First-principles data

Task: estimate the r²SCAN+U result for potassium ferrite (I$\bar{4}$2d).
Answer: average linear thermal expansivity at T = 300 K from a full QHA calculation with r2SCAN+U 13.6 ppm/°C and proportion of the positive part of the thermal expansion coefficient α at 300 K cancelled by phonons with Grüneisen parameter γ < 0, from r2SCAN with a Hubbard U correction 9 %

Q: What does r2SCAN give for Sr2MnOsO6 (P4/m) (remark: the magnetic order is undecided)?
A: The largest atom-resolved magnetic moment is 3.25 μ_B, the saturation magnetization is 0.20 T, the absolute value of the spin polarization at E$_F$ is 66 % and the lowest energy among non-FM spin configurations, referenced to FM is -14 meV per magnetic atom.

Task: estimate the PBE result for Cs1 Fe1 O4 Si1 (F$\bar{4}$3m).
Answer: volume 19.1 Å³/atom

Q: What does r2SCAN give for Ba1 Cr2 Te4 (C2/m)?
A: The ΔH$_f$ is -0.87 eV per atom.

Task: estimate the r²SCAN+U+rVV10 fit to orders, Monte Carlo result for Cl6 Fe1 Li1 Tl2 (P4/mbm) (transition: Néel).
Answer: T_N (fit to magnetic configurations) 226 K

Task: estimate the r²SCAN+rVV10 result for ordered Hg$_{0.8}$Cd$_{0.2}$O (C2).
Answer: volume 14.9 Å³/atom

Q: What does r2SCAN give for C1 Ga1 Hf1 Ta1 (R3m)?
A: The magnetization M is 0.00 μB/atom.

Task: estimate the r2SCAN result for Cl6 Li1 Ni1 Rh1 (R3).
Answer: volume 21.3 Å³/atom

Q: What does r²SCAN+D4 give for Cl1 N2 S3 (P$\bar{1}$)?
A: The density is 2.31 g/cm3 and the signed distance to the hull of all other phases (positive above) is 370 meV/atom.

Task: estimate the r²SCAN+rVV10 fit to orders, Monte Carlo result for rubidium tetrachlorochromate(II) (Cmce).
Answer: Curie temperature T$_C$ by total-energy mapping 207 K
When Rb2CrCl4 (Cmce) is measured, the Curie temperature is 52.4 K (orthorhombically distorted K2NiF4 type).

Q: What does r²SCAN+U give for BaMgO2 (P4/mmm)?
A: The volume is 16.0 Å³/atom.

Task: estimate the r2SCAN result for Ta2W5C2 (I4/mmm).
Answer: density 17.30 g/cm3, signed distance to the hull of all other phases (positive above) 57 meV/atom, cohesive energy per atom 8.13 eV per atom and density of states at the Fermi level 0.52 per eV per atom

Q: What does r²SCAN+D4 give for Sb4 Se2 Te1 (R$\bar{3}$m)?
A: The volume is 29.7 Å³/atom.

Q: What does r2SCAN give for KCu2F6 (I41/amd)?
A: The volume is 14.2 Å³/atom.

Task: estimate the PBE result for F6 Hf1 Pb1 (R$\bar{3}$).
Answer: density 7.01 g/cm3, signed distance to the hull of all other phases (positive above) 58 meV/atom and cohesive energy per atom 5.23 eV per atom

Task: estimate the PBE result for Ge1 Ru2 Ti1 (Fm$\bar{3}$m).
Answer: magnetization M 0.00 μB/atom

Q: What does a test of r²SCAN+rVV10's magnetic order (no splitting calculated) give for Mn1 Nb2 S4 (Cc)?
A: The HSE06-calculated average altermagnetic (AM) splitting of opposite-spin bands is 0.000 eV.

Task: estimate the r²SCAN+rVV10 result for Cs2CuF4 (P21/c).
Answer: magnetization M 0.00 μB/atom

Task: estimate the r2SCAN result for Mg2 O6 Se1 Te1 (Pmn2$_1$).
Answer: density 4.91 g/cm3, signed distance to the hull of all other phases (positive above) 69 meV/atom and cohesive energy per atom 4.31 eV per atom

Task: estimate the PBE0 result for NaLa(CO3)2 (Pmc21).
Answer: ΔH$_f$ -2.23 eV per atom

Task: estimate the r2SCAN result for Be3 Ca1 Ge3 Sr2 (P$\bar{6}$m2).
Answer: ΔH$_f$ -0.46 eV per atom

Task: estimate the PBE result for Fe3 Zn1 (Pm$\bar{3}$m).
Answer: density 7.93 g/cm3, signed distance to the hull of all other phases (positive above) 42 meV/atom, cohesive energy per atom 3.93 eV per atom and density of states at the Fermi level 0.71 per eV per atom

Q: What does PBE give for Ga2 Re1 Sn1 (P4$_2$/mnm)?
A: The volume is 20.4 Å³/atom.

Task: estimate the r2SCAN result for Cs2PdAs2 (Cmcm).
Answer: ε$_{elec}$ from r2SCAN 6.91